H-terminated Si(111) (one H per surface Si atom), etch step (*Si)3Si• + SF6(g) → (*Si)3SiF + SF5(g) (the dangling bond taking F from SF6), periodic slab with a lateral area of 1.15 nm²
functional: r²SCAN+rVV10
remark: its k-points omit Γ, so the gap may be too wide
E_LUMO of the reacted slab (E_vac = 0, any gas product removed): -3.83 eV

amorphous SiO2 with 4.1 OH per nm², etch step (*O)2Si(OH)2 + H2O(g) + H2O(g) → (*O)Si(OH)3 + *OH + H2O(g) (H2O breaking the Si-O back bond, with a second H2O as the proton's relay; once the site has reacted with 1 H2O), at the Si that starts bonded to O at 1.62, O at 1.63, O at 1.63 and O at 1.64 Å, whose 1.63 Å bond breaks, 1.45 nm² cell
functional: HSE06-D3(BJ)//r²SCAN+rVV10
remark: one patch of a glass that a learned potential made; one site of one small amorphous model; the surface is metastable, as it has a lower form
E_LUMO of the reacted slab (E_vac = 0, any gas product removed): -1.56 eV